| Compound | Case | Theory | Remark | Result |
|---|---|---|---|---|
| the aqueous equilibrium [SnF3(OH)(H2O)2] ⇌ [SnF3(OH)2(H2O)]⁻ + H⁺ | - | ωB97M-V/SMD//B3LYP-D4 with no outer waters and a literature proton hydration energy | this method missed its lab check; the method's mean absolute error on like measurements is 4.1 log units | pKa at 25 °C -1.0; standard Gibbs energy of reaction at 25 °C -5.9 kJ/mol |
| ionization of [Fe(C5H7O2)(H2O)4]²⁺ in water to H⁺ and the conjugate base [Fe(C5H7O2)(OH)(H2O)3]⁺ | ligand, in any protonation state: acetylacetonate | r²SCAN-D4/SMD//B3LYP-D4 with 12 explicit outer waters | the same calculation in ωB97M-V/SMD missed its lab check; the method's mean absolute error on like measurements is 2.6 log units | pKa at 25 °C 3.3 |